Computed values

[rev-vdW-DF2] CF2 adsorbed on Pt(111), with a quarter layer of O in fcc hollows (2×2), coverage 0.94 per nm², intact (remark: at best metastable, as a reacted form is lower in r2SCAN+rVV10; a bond of the surface opens): minimum C-O distance between adsorbate C and surface O = 1.31 Å